First-principles data

Task: estimate the PET-MAD-S 1.6 (machine-learned potential) result for Rb2FCl (space group P4/mmm).
Answer: shear modulus (Hill average) 12.28 GPa, Young's modulus (Hill average) 30.67 GPa, elastic constant C11 35.95 GPa, elastic constant C12 18.87 GPa, elastic constant C13 6.14 GPa and elastic constant C33 48.84 GPa

Q: What does MACE-MPA-0 (machine-learned potential) give for Al2GaInO6 (space group Cm)?
A: The shear modulus (Hill average) is 45.97 GPa, the Young's modulus (Hill average) is 124.4 GPa, the Poisson's ratio (Hill average) is 0.353, the longitudinal speed of sound in a polycrystal is 6.369 km/s, the transverse speed of sound in a polycrystal is 3.035 km/s and the elastic Debye temperature is 455.2 K.

Q: What does GFN1-xTB (tight binding) give for SnSi2 (space group P-3m1) (on the lattice of GeSi2)?
A: The shear modulus (Hill average) is 19.49 GPa, the Young's modulus (Hill average) is 55.06 GPa, the elastic constant C11 is 135.6 GPa, the elastic constant C12 is 98.00 GPa, the elastic constant C13 is 78.79 GPa and the elastic constant C33 is 163.6 GPa.

Q: What does PET-OMat-S+D3(BJ) (machine-learned potential) give for magnesium chromite (space group I4_1/amd) (remark: doubtful)?
A: The shear modulus (Hill average) is 82.05 GPa, the Young's modulus (Hill average) is 212.3 GPa, the Poisson's ratio (Hill average) is 0.294, the longitudinal speed of sound in a polycrystal is 8.123 km/s, the transverse speed of sound in a polycrystal is 4.390 km/s and the elastic Debye temperature is 661.7 K.

Task: estimate the SevenNet-0 (machine-learned potential) result for Mg2GeSiO6 (space group Cc).
Answer: shear modulus (Hill average) 49.79 GPa, Young's modulus (Hill average) 126.7 GPa, Poisson's ratio (Hill average) 0.272, longitudinal speed of sound in a polycrystal 6.778 km/s, transverse speed of sound in a polycrystal 3.791 km/s and elastic Debye temperature 552.5 K

Q: What does PET-OMat-S (machine-learned potential) give for Pb3Ru4Si (space group R3)?
A: The shear modulus (Hill average) is 30.62 GPa, the Young's modulus (Hill average) is 84.24 GPa, the elastic constant C11 is 174.4 GPa, the elastic constant C12 is 101.1 GPa, the elastic constant C13 is 68.19 GPa and the elastic constant C33 is 193.0 GPa.

Q: What does PET-MAD-S 1.6 (machine-learned potential) give for GaSc5N6 (space group P-6m2)?
A: The shear modulus (Hill average) is 70.00 GPa, the Young's modulus (Hill average) is 183.1 GPa, the Poisson's ratio (Hill average) is 0.308, the longitudinal speed of sound in a polycrystal is 7.901 km/s, the transverse speed of sound in a polycrystal is 4.162 km/s and the elastic Debye temperature is 589.8 K.

Q: What does r2SCAN+rVV10 give for marcasite-type RuSb2 (space group Pnnm)?
A: The shear modulus (Hill average) is 90.15 GPa, the Young's modulus (Hill average) is 220.0 GPa, the Poisson's ratio (Hill average) is 0.220, the longitudinal speed of sound in a polycrystal is 5.300 km/s and the transverse speed of sound in a polycrystal is 3.175 km/s.

Q: What does r2SCAN+rVV10 give for tetragonal iron telluride (remark: doubtful: the cells may be in different spin or electronic states, so their differences needn't come from the stated change)?
A: The shear modulus (Hill average) is 17.82 GPa, the Young's modulus (Hill average) is 45.25 GPa, the elastic constant C11 is 66.52 GPa, the elastic constant C12 is 46.77 GPa, the elastic constant C13 is 24.57 GPa and the elastic constant C33 is 26.62 GPa.

Task: estimate the LDA result for TlNaF4 (space group R-3m).
Answer: shear modulus (Hill average) 28.31 GPa, Young's modulus (Hill average) 75.19 GPa, elastic constant C11 123.6 GPa, elastic constant C12 66.96 GPa and elastic constant C13 48.75 GPa

Q: What does PBEsol give for thorium oxysulfide (space group P4/nmm)?
A: The shear modulus (Hill average) is 70.16 GPa, the Young's modulus (Hill average) is 181.6 GPa, the elastic constant C11 is 250.9 GPa, the elastic constant C12 is 94.73 GPa and the elastic constant C13 is 109.1 GPa.

Task: estimate the MACE-MPA-0 (machine-learned potential) result for Ni2WTi (space group P4/mmm).
Answer: shear modulus (Hill average) 70.53 GPa, Young's modulus (Hill average) 189.0 GPa, elastic constant C11 292.0 GPa, elastic constant C12 140.4 GPa, elastic constant C13 158.0 GPa and elastic constant C33 272.3 GPa